La$_2$ZnO$_4$ in P$\bar{3}$m1 was studied in DFT (r2SCAN), where its magnetization M equals 0.00 μB/atom.

Cd$_2$SbI in Pna2$_1$ was studied in r2SCAN+rVV10, where its magnetization M equals 0.00 μB/atom.

Within hybrid DFT (HSE06), TlLu$_2$GaS$_4$ in R$\bar{3}$m is found to have a magnetization M of 0.00 μB/atom.

Bi2GeTe4 in R-3m was studied in r2SCAN+rVV10, where its magnetization M equals 0.00 μB/atom.

Within r2SCAN+rVV10, BaNb$_6$S$_8$ in P$\bar{3}$ is found to have a magnetization M of 0.01 μB/atom.

Li$_2$CuAlP$_2$ in I$\bar{4}$2d was studied in DFT (r2SCAN), where its magnetization M equals 0.00 μB/atom.

YBiSe in P4/nmm was studied in DFT (PBE), where its magnetization M equals 0.00 μB/atom.

antiperovskite Li$_3$HS was studied in r2SCAN+D4, where its magnetization M equals 0.00 μB/atom.

Within DFT (PBEsol), LiMgTi$_2$N in P3m1 is found to have a magnetization M of 0.00 μB/atom.

Within DFT (r2SCAN), K$_3$Ag$_3$P$_2$ in R$\bar{3}$m is found to have a magnetization M of 0.00 μB/atom.

PbCl2-type BaF$_2$ was studied in DFT (r2SCAN), where its magnetization M equals 0.00 μB/atom.

karrooite (MgTi$_2$O$_5$) in Cmcm was studied in r2SCAN+rVV10, where its magnetization M equals 0.00 μB/atom.

NaPdPb in P21/m was studied in DFT (PBEsol), where its magnetization M equals 0.00 μB/atom.

Ca2NiFeO6 in R-3 was studied in r2SCAN+U, where its magnetization M equals 0.40 μB/atom.

Within r2SCAN+rVV10, 1T-MoS$_2$ is found to have a magnetization M of 0.00 μB/atom.

NiPdZn$_2$ in P4/mmm was studied in DFT (r2SCAN), where its magnetization M equals 0.00 μB/atom.

BaAlGeH in P3m1 was studied in DFT (r2SCAN), where its magnetization M equals 0.00 μB/atom.

Within DFT (r2SCAN), ScZrGe in I4/mmm is found to have a magnetization M of 0.00 μB/atom.

YAs$_2$P$_3$ in P$\bar{1}$ was studied in DFT (r2SCAN), where its magnetization M equals 0.00 μB/atom.

Within r2SCAN+rVV10, Hg$_2$Sb$_3$Br in C2/c is found to have a magnetization M of 0.00 μB/atom.

Within DFT (r2SCAN), Cu$_3$AuB$_4$Se$_8$ in P$\bar{4}$ is found to have a magnetization M of 0.00 μB/atom.

ZnCH$_2$F$_4$ in F$\bar{4}$3m was studied in DFT (r2SCAN), where its magnetization M equals 0.00 μB/atom.

SbSeI in Pnma was studied in rev-vdW-DF2, where its magnetization M equals 0.00 μB/atom.

Within r2SCAN+rVV10, NaAgMgTe$_2$ in P3m1 is found to have a magnetization M of 0.00 μB/atom.

TbOs2SiC in Cmcm was studied in DFT (r2SCAN) (remark: 4f moments left out), where its magnetization M equals 0.00 μB/atom.

Within r2SCAN+D4, AgNb$_2$Se$_4$ in P3m1 is found to have a magnetization M of 0.00 μB/atom.

Zr$_2$B$_2$C in P6$_3$/mmc was studied in DFT (r2SCAN), where its magnetization M equals 0.00 μB/atom.

Within DFT (r2SCAN), K$_2$MgCl$_4$ in P2$_1$ is found to have a magnetization M of 0.00 μB/atom.

Within r2SCAN+D4, Bi$_2$PtSe$_2$S$_3$ in P$\bar{3}$m1 is found to have a magnetization M of 0.00 μB/atom.

Within DFT (r2SCAN), Sc$_2$TcPd in P4/mmm (remark: the magnetic order is undecided) is found to have a magnetization M of 0.03 μB/atom.

Within DFT (r2SCAN), NaBi$_2$Cl$_3$ in P6/mmm is found to have a magnetization M of 0.00 μB/atom.

Within DFT (r2SCAN), BaPo$_2$ in P4$_2$/mnm is found to have a magnetization M of 0.00 μB/atom.